compound	system	functional	remark	result
CdTe/Hg0.25Cd0.75Te heterostructure, (001) orientation, at the in-plane lattice constant of CdTe	-	HSE06 + SOC	-	barrier height for electrons going from the first layer to the second layer -0.328 eV; barrier height for holes going from the first layer to the second layer -0.134 eV; calculated energy gap of the first layer 1.266 eV; calculated energy gap of the second layer 0.805 eV
NiSi2(111) contact to Si(111) in the type-B epitaxial orientation, with arsenic substituted for silicon at the interface	1.95×10¹⁴ cm⁻²	r2SCAN	an idealized interface; this method failed its lab check	total energy with the impurity replacing Si in the interior of Si minus that with it at the main interface site 0.50 eV; relative energy ΔE (Si site, Si atomic layer 6, main interface site = 0) 0.41 eV; ΔE (substituting for Si in Si atomic layer 3, relative to the main interface site) 0.25 eV; energy for Si-site substitution in the second atomic layer of Si with respect to the main interfacial site 0.09 eV; substitutional impurity energy in the first atomic plane of silicon, referenced to the principal interfacial site 0.00 eV; energy on the Si site in the first atomic layer of NiSi2 relative to the main interface site 0.20 eV
crystalline Hf3TiN4 on amorphous Al2O3, with 2 O/nm² at the interface	-	r²SCAN with HSE06 band edges	a learned potential made the glass; doubtful	barrier height Φ_Bp 4.40 eV
Pnnm In4Se3(010)/Pm-3m Mg3NF3(100) interface	-	r²SCAN+rVV10	-	interface separation energy 0.31 J m-2; shortest distance across the interface 2.58 Å; potential step due to the interface dipole 1.04 eV
Fddd Sc2S3(001) on Pnma CuSbS2(001)	-	r²SCAN+rVV10	-	interface separation energy 0.57 J m-2; shortest distance across the interface 2.65 Å; potential step due to the interface dipole 0.28 eV
NbGe2 on O-terminated diamond(100)	-	r2SCAN	-	specific interface energy γ_i -1.92 J m-2
HfNi2Ga on Si(110)	-	r2SCAN	-	specific interface energy γ_i 0.25 J m-2
Cmcm FeAl6(001)/P-1 In4Sn3O12(001) interface	-	r²SCAN+rVV10	this method failed a lab check: work of separation	interface separation energy 3.09 J m-2
NiGe on AlP(110)	-	r²SCAN with HSE06 band edges	this method failed a lab check: a barrier's change between two contacts on one III–V crystal; this method failed a lab check: a barrier's change between two nitrides or other such compounds on Si or Ge	barrier height Φ_Bn 0.83 eV; barrier height Φ_Bp 1.43 eV
I4/mmm Ca4Sb2O(001)/P2_1/c TaON(11-1)	-	r²SCAN+rVV10 with HSE06 band edges	-	barrier height for holes going from the film to the substrate 3.24 eV; barrier height for electrons going from the substrate to the film 1.52 eV
PbHfO3/SrHfO3 heterostructure, (001) orientation, at the in-plane lattice constant of PrScO3	-	a dielectric-dependent hybrid + SOC	this method failed a lab check: barrier for electrons	barrier height for electrons going from the first layer to the second layer 1.676 eV
La2Ni3 on AlN(0001)	-	r²SCAN with HSE06 band edges	this method failed its lab check	barrier height Φ_Bn 2.60 eV; barrier height Φ_Bp 3.01 eV
I4/m Ti5Te4(110) on R-3m Ba2NF(10-14)	-	r²SCAN+rVV10	-	shortest distance across the interface 1.81 Å; potential step due to the interface dipole 2.57 eV
YIr on 4H-SiC(000-1)	-	r²SCAN with HSE06 band edges	this method failed its lab check	barrier height Φ_Bn 1.78 eV; barrier height Φ_Bp 1.36 eV
I4/mcm RbN3(112) on I4/mmm Sm2O2Te(103)	-	r²SCAN+rVV10	-	interface separation energy 0.60 J m-2; shortest distance across the interface 2.57 Å; potential step due to the interface dipole -1.81 eV
RhGe on AlP(001)	-	r²SCAN with HSE06 band edges	this method failed a lab check: a barrier's change between two contacts on one III–V crystal; this method failed a lab check: a barrier's change between two nitrides or other such compounds on Si or Ge	barrier height Φ_Bn 0.76 eV; barrier height Φ_Bp 1.50 eV
crystalline HfW on amorphous HfO2 with 7 O/nm² between them	-	r2SCAN	a learned potential made the glass; this method failed its lab check	effective work function of the metal on the dielectric 3.789 eV
Ru(0001) on N-ended MoN(11−20) (δ-MoN structure)	-	r²SCAN+rVV10	-	work of interfacial separation per unit area 3.29 J m-2; work of adhesion (lesser of the work of separation and twice the metal surface energy) 3.29 J m-2; θ_c 89 deg; equilibrium interface separation d_eq 0.86 Å
Cu(001)/W2C(111) (ζ-Fe2N type)	-	r²SCAN+rVV10	-	work of interfacial separation per unit area 3.35 J m-2; work of adhesion (lesser of the work of separation and twice the metal surface energy) 3.35 J m-2; θ_c 49 deg; equilibrium interface separation d_eq 1.56 Å
Pm-3m NiAl(110)/P-3m1 Ge2Sb2Te5(0001) interface	-	r²SCAN+rVV10	-	shortest distance across the interface 2.50 Å; potential step due to the interface dipole 0.52 eV
Cmc2_1 Gd3GaO6(110)/C2/c SrSiO3(11-1) interface	-	r²SCAN+rVV10	-	interface separation energy 0.94 J m-2; shortest distance across the interface 2.28 Å; potential step due to the interface dipole -0.20 eV
ScCo on H-terminated diamond(110)	-	r²SCAN with HSE06 band edges	this method failed its lab check	barrier height Φ_Bn 4.28 eV; barrier height Φ_Bp 1.02 eV
GaAs/In0.25Al0.125Ga0.625As0.5P0.5 heterostructure, (001) orientation, at the in-plane lattice constant of GaAs	-	HSE06 + SOC	-	barrier height for electrons going from the first layer to the second layer 0.181 eV; barrier height for holes going from the first layer to the second layer 0.239 eV; calculated energy gap of the first layer 1.304 eV; calculated energy gap of the second layer 1.724 eV
β-AlGaO3/β-Al1.25Ga0.75O3 heterostructure, (−201) orientation, at the in-plane lattice constant of β-Al0.25Ga1.75O3	-	a dielectric-dependent hybrid + SOC	-	barrier height for electrons going from the first layer to the second layer 0.190 eV; calculated energy gap of the first layer 6.143 eV; calculated energy gap of the second layer 6.442 eV